F6NbScZr2 in Amm2, at 1.5 GPa
functional: rVV10
lattice parameter a: 5.884 Å
lattice parameter b: 3.225 Å
unit cell dimension c: 14.85 Å
mass density: 5.117 g cm⁻³
nearest-neighbor distance averaged over all atoms: 2.230 Å

HfO8V3 in P-4m2
functional: mBJ
largest atomic spin magnetic moment: 0.916 μ_B